Simulation summary

formula; symmetry; system; method; remark; result
HfTiAlN; P63mc; -; GGA-PBEsol; -; "G 116 GPa; Young's modulus (Y) 280 GPa"
trigonal lithium magnesium nitride (LiMg2N2); P-3m1, No. 164; -; r²SCAN; -; "G 30 GPa; Young's modulus (Y) 82 GPa"
rhombohedral iron molybdenum oxide (FeMoO3); R32, No. 155; -; r²SCAN+U; -; "G 75 GPa; Young's modulus (Y) 200 GPa"
rhombohedral bismuth iron gallium oxide (Bi2FeGaO6); R3, No. 146; -; r²SCAN+U, for one domain at 0 K; -; magnitude of the longitudinal piezoelectric coefficient d_33 along c 17.8 pC/N
orthorhombic chromium tetraboride; Pnnm, No. 58; -; r²SCAN; -; net magnetization 0.0 μB/atom
tetragonal BeGeN2; P-4m2, No. 115; -; r²SCAN+rVV10; -; bulk elastic modulus 218 GPa
tetragonal lithium gallium germanide (Li3Ga3Ge); P-4m2, No. 115; -; r²SCAN; -; mean atomic volume 16 Å³/atom
monoclinic AlFePrNaO6(111) surface; P21/m, No. 11; -; r²SCAN; 4f levels left out; IP 5.5 eV
Cu2Ti3O8; C2/m; -; r²SCAN+U; -; "crystallographic density D_x 4.65 g/cm^3; E_hull (compound itself excluded from the hull) 85 meV per atom"
NaS2; I-42d; -; r²SCAN+rVV10; -; net magnetization 0.0 μB/atom
monoclinic potassium thallium copper oxide (KTl3Cu4O4); Cm, No. 8; -; r²SCAN+U; -; "crystallographic density D_x 7.07 g/cm^3; E_hull (compound itself excluded from the hull) 7 meV per atom"
monoclinic Lu3O4F(100) surface; C2/c, No. 15; -; r²SCAN; -; surface energy γ 0.8 J/m2
orthorhombic bismuth hafnium titanium oxide (Bi2HfTiO7); Imma, No. 74; -; HSE; -; computed VBM–CBM gap 3.8 eV
monoclinic indium aluminum antimonide (InAl2Sb3); Cc, No. 9; -; PBEsol, with HSE06's band energies; -; "ρ_acoustic/ρ_total for holes, to the nearest 5% 20 %; hole transport lifetime τ_tr 100 fs; full-matrix-element hole mobility along the axis where it is largest 490 cm² V⁻¹ s⁻¹; magnitude of the Seebeck coefficient at a hole concentration of 10¹⁸ cm⁻³ in that model 380 μV K⁻¹; hole DOS effective mass from the HSE06 band structure 0.54 m₀; product of the hole mobility and the 3/2 power of the relative DOS effective mass 180 cm² V⁻¹ s⁻¹"
trigonal rhodium vanadium oxide (Rh11VO18); P-3, No. 147; -; r²SCAN+U; -; net magnetization 0.0 μB/atom
orthorhombic barium lanthanum gallium oxide (BaLaGaO4); P212121, No. 19; temperature: 300; HSE; -; lattice thermal conductivity along the c axis at room temperature (BTE, HSE06) 1.77 W/(m·K)